Calculated properties

## GaAl$_2$As$_3$ (space group P3m1)
r2SCAN+rVV10 results
net spin moment: 0.00 μB per atom

## SrAgGa$_6$ (space group P4/mmm)
r2SCAN results
net spin moment: 0.00 μB per atom

## PbHfTi$_2$O$_8$ (space group C2/c)
r2SCAN+rVV10 results
net spin moment: 0.00 μB per atom

## LiCuSi$_2$B$_{12}$ (space group R3m)
r2SCAN results
net spin moment: 0.00 μB per atom